Simulation summary

hybrid DFT (HSE06) gives a neutral S vacancy (VS) (site 1 of 3) in ordered MoS$_{0.75}$SeTe$_{0.25}$ (P3m1) (48-atom simulation cell) (remark: doubtful: the step to a band edge, which was taken from another method's bands, may not hold here) a calculated gap between the highest occupied and lowest unoccupied levels of 0.000 eV. rev-vdW-DF2 gives a nanosheet of ordered In$_{0.5}$Ga$_{0.5}$S (R3m) (3-layer slab) a cleaving energy of 0.28 J/m2. DFT (PBEsol) gives Hf2ZrMoC4 (C2/m) (remark: doubtful: it includes the strain energy of another functional's geometry) a formation energy from the elements of -0.79 eV atom⁻¹. hybrid DFT (HSE06) predicts that RuSeTe (Pmn2$_1$) has a calculated minimum vertical band gap of 1.623 eV. DFT (PBE) gives InBP$_2$(11$\bar{2}$0) (R3m) (film thickness 7.3 Å) (remark: doubtful: it includes the strain energy of another functional's geometry) a specific surface energy of 0.05 J/m2. DFT (PBEsol) gives ordered AlSb$_{0.75}$P$_{0.25}$ (P$\bar{4}$3m) a formation energy from the elements of -0.19 eV atom⁻¹. DFT (PBEsol) gives titanium niobium aluminum carbide (TiNbAlC) (P$\bar{3}$m1) a formation energy from the elements of -0.68 eV atom⁻¹. r2SCAN+SOC gives lithium gold phosphide (Li$_2$AuP) (P6$_3$/mmc) a density of states N(E) averaged over approximately E$_F$ ± 0.4 eV of 0.074 states/eV per atom. r2SCAN+rVV10 gives a sheet of SnSO4 (Pnma) (1 layer) an ionisation energy of 8.48 eV. DFT (PBEsol) gives the (010) surface of zirconium phosphide (ZrP$_2$) (Pnma) (film thickness 3.5 Å) an average nearest-neighbour interatomic distance of 2.333 Å, a height difference between the highest and lowest nuclei in the film of 2.074 Å and a minimum nearest-neighbour distance of 2.215 Å. GFN1-xTB (tight binding) gives CSi$_3$ (R$\bar{3}$m) a density of states N(E) averaged over approximately E$_F$ ± 0.4 eV of 0.136 states/eV per atom. PET-MAD-S 1.6 (machine-learned potential) gives TiSi$_2$O$_6$(001) (C2/c) (film thickness 5.0 Å) a specific surface energy of 2.08 J/m2.